Computed values

Calculations on Cl diffusion along the Rh(111)/β-Si3N4(0001) coincidence interface (25:3 lattice match, 30° rotation, strains of 2% and 2% in Si3N4) with RPBE (remark: the same calculation in r2SCAN missed its lab check; an idealized interface) yield an activation energy Q for diffusion parallel to [-101], incl. any defect formation of 2.98 eV, an activation energy Q for diffusion parallel to [1-21], incl. any defect formation of 2.98 eV, an activation energy in the easiest direction minus the bulk value of 0.38 eV and a difference between grain-boundary and bulk activation energies plus segregation energy (lowest-barrier direction) of -1.91 eV.
Calculations on the 48 In atoms in In-Ga-O in the amorphous phase (In:Ga at. ratio 2:1) (pristine structure from quench run 7) with LAK on r²SCAN geometries (remark: such values missed their lab check, which had only other elements; a learned potential made the glass) yield a ¹¹⁵In C_Q magnitude averaged over all sites of 204 MHz, a site-averaged magnitude of the ¹¹⁵In NMR quadrupolar coupling C_Q (13 sites with 5 O in the first coordination shell) of 198 MHz and a site-averaged magnitude of the ¹¹⁵In NMR quadrupolar coupling C_Q (32 sites with 6 O in the first coordination shell) of 211 MHz.